compound  symmetry  case  functional  remark  result
IrNi3  No. 44  -  DFT-r2SCAN  -  density of states within about 0.4 eV of the Fermi level 1.289 states/eV per atom; spin polarisation near the Fermi level -53.57 %; largest spin moment on one atom 0.780 μB
Hf2RuTa2W  No. 123  m/n superlattice, m = 1, n = 1  AM05  -  density of states within about 0.4 eV of the Fermi level 0.933 states/eV per atom
Cd2CoCu3Mg2  No. 123  m/n superlattice, m = 2, n = 2  r2SCAN-L  -  density of states within about 0.4 eV of the Fermi level 0.366 states/eV per atom; spin polarisation near the Fermi level -13.35 %
CrCoCuIn  P4/nmm  1 + 1 superlattice  DFT-PBEsol  -  density of states within about 0.4 eV of the Fermi level 0.906 states/eV per atom; spin polarisation near the Fermi level 46.13 %; largest spin moment on one atom 2.472 μB; magnetocrystalline anisotropy (positive for an easy axis) 0.078 meV/atom; magnetocrystalline anisotropy per volume (positive for an easy axis) 0.931 MJ/m³; orbital moment of the most magnetic element -0.016 μB
C2Hf2Nb2SSe  No. 187  m/n superlattice, m = 1, n = 1  DFT-PBEsol  -  density of states within about 0.4 eV of the Fermi level 0.375 states/eV per atom
MnTa5  No. 65  -  DFT-r2SCAN  -  density of states within about 0.4 eV of the Fermi level 0.944 states/eV per atom
SSc4SeZn2  No. 12  m/n superlattice, m = 2, n = 2  DFT-r2SCAN  -  density of states within about 0.4 eV of the Fermi level 0.594 states/eV per atom
Al3Hf2Os  No. 194  -  DFT-PBEsol  -  density of states within about 0.4 eV of the Fermi level 0.640 states/eV per atom
Bi2GeHf3Zr3  No. 174  m/n superlattice, m = 1, n = 1  GAM  doubtful: it relaxed to a cell whose proportions differ from the given one's by over 8%  density of states within about 0.4 eV of the Fermi level 0.768 states/eV per atom
Cu3FeSe4  P-43m  -  DFT-HSE06  -  density of states within about 0.4 eV of the Fermi level 0.361 states/eV per atom; spin polarisation near the Fermi level 76.53 %; largest spin moment on one atom 3.530 μB
GeW3  No. 223  -  DFT-r2SCAN  -  density of states within about 0.4 eV of the Fermi level 0.443 states/eV per atom
CrRuFeGa  F-43m  -  DFT-PBEsol  -  density of states within about 0.4 eV of the Fermi level 0.870 states/eV per atom; spin polarisation near the Fermi level 71.68 %; largest spin moment on one atom 1.241 μB
NiPtAu2Ag4  Pm  1 + 1 superlattice  v2-sregTM  -  density of states within about 0.4 eV of the Fermi level 0.555 states/eV per atom
Ge2NiPdPt2  No. 156  -  MS2  -  density of states within about 0.4 eV of the Fermi level 0.346 states/eV per atom
LaNiSnGe  Cmcm  -  DFT-r2SCAN  -  density of states within about 0.4 eV of the Fermi level 0.411 states/eV per atom
Au2BiIn  No. 38  -  DFT-r2SCAN  -  density of states within about 0.4 eV of the Fermi level 0.373 states/eV per atom
Ce2CuAgO2S2  P-4m2  1 + 1 superlattice  SCAN+rVV10  -  density of states within about 0.4 eV of the Fermi level 0.582 states/eV per atom; spin polarisation near the Fermi level 97.40 %; largest spin moment on one atom 0.869 μB
Ge3Pt4SiTa2Zr2  No. 1  m/n superlattice, m = 2, n = 2  BEEF-vdW  -  density of states within about 0.4 eV of the Fermi level 0.492 states/eV per atom
Nb3Ru2V3  No. 38  m/n superlattice, m = 1, n = 1  optB88-vdW  -  density of states within about 0.4 eV of the Fermi level 0.762 states/eV per atom
STi  No. 187  -  DFT-PBEsol  -  density of states within about 0.4 eV of the Fermi level 0.324 states/eV per atom
CoNiTa4  No. 67  m/n superlattice, m = 1, n = 1  DFT-r2SCAN  -  density of states within about 0.4 eV of the Fermi level 0.855 states/eV per atom
Au  No. 229  -  DFT-HSE06  -  density of states within about 0.4 eV of the Fermi level 0.230 states/eV per atom
Sc3Bi2Te  P-3m1  -  DFT-HSE06  -  density of states within about 0.4 eV of the Fermi level 0.355 states/eV per atom
Ni2Zn2Ge  P-3m1  -  optB88-vdW  -  density of states within about 0.4 eV of the Fermi level 0.457 states/eV per atom